GaGe2Si4As (Pmm2); r2SCAN meta-GGA; density ρ: 3.90 g cm⁻³; energy above the convex hull of competing phases: 59 meV atom⁻¹; E<sub>coh</sub> per atom: 4.07 eV/atom
NiV<sub>4</sub>B<sub>4</sub>(001) surface (C2/m, no. 12), spin-unpolarized; r2SCAN meta-GGA; surface energy per unit area: 3.48 J/m²
ZnSnN2 (P-4m2), (112) surface; r2SCAN meta-GGA; VBM depth below vacuum: 5.55 eV
Pb<sub>3</sub>TmPr<sub>4</sub>Ge (Cmc2<sub>1</sub>, no. 36); r2SCAN meta-GGA; modulus of rigidity (G): 21 GPa; Young's modulus: 55 GPa
2H-MoS<sub>2</sub> (P6<sub>3</sub>/mmc, no. 194); r2SCAN meta-GGA; optical dielectric constant calculated with r2SCAN: 11.73 [experiment: electronic permittivity = 15.2 (2H, in the basal plane, infrared reflectivity)]
CrVO4-type InPO<sub>4</sub> (Cmcm, no. 63); HSE06 hybrid DFT; theoretical min. direct gap: 4.75 eV
YRhB2O6 (C2/c); r2SCAN meta-GGA; a-axis lattice thermal conductivity at 300 K (r2SCAN, phonon BTE): 14.59 W/(m·K); κ<sub>lat</sub>,b (300 K, BTE, r2SCAN): 11.06 W/(m·K); lattice thermal conductivity κ<sub>L</sub> in the c direction at 300 K from the phonon BTE with the r2SCAN functional: 11.25 W/(m·K); MFP below which phonons contribute 50% of κ<sub>lat</sub> at 300 K (r²SCAN, BTE): 75.2 nm; κ<sub>L</sub> (avg., isotopically pure, 300 K, r2SCAN-BTE): 12.40 W/(m·K); 4ph scattering rate Γ<sub>4ph</sub> normalised by the total rate for heat-carrying modes at 300 K (BTE with r2SCAN force constants): 4.5 %
VRhO<sub>4</sub> (Pc, no. 7), spin-unpolarized; r2SCAN+U; theoretical min. direct gap: 0.72 eV
ordered In<sub>0.5</sub>Al<sub>1.5</sub>S<sub>3</sub> (R3, no. 146); r2SCAN with the gap of HSE06, with independent particles; film extinction coefficient at 532 nm: 0.00; film refractive index at 532 nm: 2.74
AlGa<sub>2</sub>Sc (P4/mmm, no. 123); r2SCAN meta-GGA; ΔE<sub>f</sub>: -0.50 eV/atom
SrCaTaN3 (Cc), carriers: electrons, per-atom: 0.05; r2SCAN meta-GGA; r2SCAN superconducting transition temperature at a doping of 0.05 electrons per atom: 13.9 K; T<sub>c</sub> (anisotropic, r2SCAN, 0.05 e⁻/atom doping): 14.6 K; λ (r2SCAN, electron doping of 0.05 e/atom): 1.31; logarithmic moment ω<sub>log</sub> of the r2SCAN Eliashberg spectral function at a doping level of 0.05 e⁻/atom: 11.9 meV
CsAsOF<sub>2</sub>(012) surface (P2<sub>1</sub>2<sub>1</sub>2<sub>1</sub>, no. 19); r2SCAN meta-GGA; surface energy per unit area: 0.19 J/m²
Ta2Nb4C5N (C2/m); r2SCAN meta-GGA; magnetization M: 0.00 μB per atom
TiZr<sub>2</sub>N<sub>4</sub> (Pnma, no. 62); HSEsol; theoretical band-gap energy: 1.80 eV
PbSn9O20 (P2/m); r2SCAN+rVV10; average volume per atom: 12.2 Å3/atom
RbBaYWO6 (F-43m), temperature: 900, bands: hse06, carriers: electrons, doping: 19; AMSET without the carriers' screening of phonons (r2SCAN's bands fitted to HSE06's, with spin-orbit coupling); Seebeck coefficient calculated with AMSET at 900 K and an electron concentration of 10¹⁹ cm⁻³: -534 μV/K; AMSET power factor at 900 K and optimal electron doping: 9.8 μW/(cm K²); maximum n-type power factor along the best axis at 900 K (AMSET): 9.8 μW/(cm K²); n-type power factor anisotropy at 900 K (AMSET, best-axis peak over worst-axis value at the same doping): 1.0; peak dimensionless figure of merit for electron carriers at 900 K with an assumed phonon thermal conductivity κ<sub>ph</sub>: 0.64